Computed values

We ran r2SCAN+rVV10 on InW2N3 (P-6m2) and found that its bulk modulus K is 253 GPa.
When CsCaMgBiTe (Pnma) is calculated with HSE06+D3, the enthalpy of formation is -0.98 eV per atom.
When Y3BiO6 (Ia-3) is calculated with r²SCAN, the enthalpy of formation is -3.19 eV per atom.
We ran r2SCAN+rVV10 on KAg2SbS4 (I222) and found that its calculated density is 4.25 g/cc and its cohesive energy (E_coh) is 3.26 eV per atom.
We ran r²SCAN on Nb4Ni3Ge7 (F222) and found that its volume per atom is 15.0 A^3/atom.
When Rb2MgZn2Si2H12 (R-3m) is calculated with r²SCAN, the calculated density is 2.06 g/cc, the formation energy with respect to competing phases is 17 meV per atom and the cohesive energy (E_coh) is 2.44 eV per atom.
We ran r2SCAN+rVV10 on the (11-20) face of GdCd7Zn8AsTe7Se8 (R3m) and found that its surface energy is 0.49 J m-2.
When BiScO4 (I4_1md) is calculated with r²SCAN, the elastic shear modulus is 75 GPa and the E is 196 GPa.